Computed values

Crystal, Space group, Theory, Remark, Result, measured
L12 Pd3Sc(111) surface, #221, "RPA, on RPBE's structures", -, hydrogen adsorption energy in the random phase approximation -0.75 eV, -
MgP4, P21/c, r2SCAN meta-GGA, -, D_calc 2.49 g/cc; decomposition energy ΔEd (compound minus competing phases) -111 meV atom⁻¹; cohesive energy 3.45 eV/atom, "density 2.56 g/cm³ (CdP4 type, powder, directly measured density)"
VAlO3, #148, r2SCAN+U, the magnetic order is undecided, maximum local magnetic moment 1.49 μ_B; μ0M 0.00 T, -
vanadium ditelluride, #12, r2SCAN+rVV10, -, D_calc 6.55 g/cc; decomposition energy ΔEd (compound minus competing phases) 99 meV atom⁻¹; cohesive energy 3.76 eV/atom; density of states at the Fermi level 0.47 per eV per atom, -